{"formula": "Al₃Ir", "sg": "P6₃/mmc", "case": "suspended 1.35 nm diameter [2-1-10]-oriented nanowire, 40 atoms per unit cell, composition Al₃₀Ir₁₀", "xc": "r2SCAN", "mean change in bond length on relaxing from the ideal cut [%]": -0.5, "largest distance between nuclei across the wire [Å]": 12.6}